Compound; Space group; Case; Theory; Remark; Result
β-cristobalite SiO2; I-42d, no. 122; (100)-plane biaxial strain: +2.4%; DFT-LDA; -; "E_strain 4.983 meV/atom; mean biaxial stress (tension positive) 2.492 GPa"
36H-SiC; -; uniaxially strained by +4.5% along [0001]; r2SCAN+D4; -; "E_strain 34.64 meV/atom; uniaxial stress (tension positive) 23.21 GPa"
In8As7Sb; P-4m2; +1.2% biaxial strain in the (001) plane; r2SCAN meta-GGA; -; "E_strain 1.653 meV/atom; mean biaxial stress (tension positive) 0.790 GPa"
Cu4O3; I41/amd; -1.6% biaxial strain in the (110) plane; CHGNet 0.3.0 (machine-learned potential); -; "E_strain 1.193 meV/atom; mean biaxial stress (tension positive) -0.967 GPa"
2H graphite (C); -; [11-20]–[0001] shear strain: +3%; GFN1-xTB (tight binding); -; "E_strain 0.026 meV/atom; τ 0.035 GPa"
AlGeTaO6; P42nm, no. 102; uniaxially strained by +2% along [001]; PET-OMat-S+D3(BJ) (machine-learned potential); -; "E_strain 4.731 meV/atom; uniaxial stress (tension positive) 7.316 GPa"
BiSb3SeTe5; -; nanosheet, in-plane uniaxial ε = +4%, ⊥ shortest lattice translation; MACE-MPA-0 (machine-learned potential); -; "E_strain 6.399 meV/atom; uniaxial stress (tension positive) 1.518 N/m"
manganese iron germanide MnFeGe; Pmmn, no. 59; +2.4% biaxial strain parallel to (001), zero out-of-plane strain; DFT-LDA; -; "E_strain 16.45 meV/atom; mean biaxial stress (tension positive) 8.559 GPa"
body-centered tetragonal In; -; +3% axial strain along [001] at fixed cross-section; TM; doubtful: the k-mesh, or the interpolation on it, may be too coarse; "E_strain 5.467 meV/atom; uniaxial stress (tension positive) 1.952 GPa"
2H-Ge; -; (11-20)-plane biaxial strain: +1.5%; Tersoff (force field); -; "E_strain 5.409 meV/atom; mean biaxial stress (tension positive) 2.483 GPa"
AlV2C MAX phase; -; (11-20)-plane biaxial strain: -2.4%; PET-MAD-S 1.6 (machine-learned potential); -; "E_strain 16.87 meV/atom; mean biaxial stress (tension positive) -9.907 GPa"
zirconium ruthenium germanide Zr2RuGe2; P4/mbm, no. 127; +1% axial strain along [110] at fixed cross-section; MACE-MPA-0 (machine-learned potential); doubtful: it relaxed to a cell whose proportions differ from the given one's by over 8%; "E_strain 1.394 meV/atom; uniaxial stress (tension positive) 2.514 GPa"
Ta2TiMoSi4; Pmm2; +0.5% uniaxial strain along [010]; SevenNet-l3i5 (machine-learned potential); -; "E_strain 0.154 meV/atom; uniaxial stress (tension positive) 0.656 GPa"
double perovskite NbYBa2O6; -; uniaxially strained by -0.5% along [111]; DFT (PBEsol); -; "E_strain 0.254 meV/atom; uniaxial stress (tension positive) -0.874 GPa"
GaCrB2O6; R-3, no. 148; uniaxially strained by +2.25% along [0001]; PET-OMat-S (machine-learned potential); -; "E_strain 2.537 meV/atom; uniaxial stress (tension positive) 3.917 GPa"
SiN2; Pa-3, no. 205; +2.4% axial strain along [001] at fixed cross-section; GFN1-xTB (tight binding); -; "E_strain 8.739 meV/atom; uniaxial stress (tension positive) 14.63 GPa"
NpO2F2; R-3m, no. 166; uniaxially strained by +3% along [11-20]; rVV10; doubtful; E_strain 5.067 meV/atom
Cr2SrKRbO8; R3m, no. 160; +4.5% biaxial strain parallel to (0001), zero out-of-plane strain; SevenNet-0 (machine-learned potential); -; "E_strain 13.53 meV/atom; mean biaxial stress (tension positive) 2.630 GPa"
magnesium gallium hafnium oxide MgGa2HfO6; R3, no. 146; uniaxially strained by -1.5% along [0001]; r2SCAN meta-GGA; -; "E_strain 1.836 meV/atom; uniaxial stress (tension positive) -3.567 GPa"
Zn2OCl2; Fddd, no. 70; uniaxially strained by +0.5% along [001]; r2SCAN meta-GGA; -; "E_strain 0.157 meV/atom; uniaxial stress (tension positive) 0.480 GPa"
B7As3Sb4; R3; -3.6% biaxial strain in the (0001) plane, other dimensions held; r2SCAN meta-GGA; doubtful: two programs disagree under PBEsol; E_strain 45.97 meV/atom
copper zinc tin sulfide Cu2ZnSnS4; I-42m, no. 121; uniaxially strained by +2.25% along [110]; BEEF-vdW; -; "E_strain 2.421 meV/atom; uniaxial stress (tension positive) 1.713 GPa"
Y-Au-Ga-Al compound YAu2GaAl; P4/nmm, no. 129; (001)-plane biaxial strain: -0.8%; r2SCAN meta-GGA; doubtful; E_strain 1.015 meV/atom
Mg2GeSiO6; Cc; -2.4% uniaxial strain along [001]; rigid-ion Morse (force field); doubtful: this method may have relaxed the cell to another structure than the given one; "E_strain 2.089 meV/atom; uniaxial stress (tension positive) -1.271 GPa"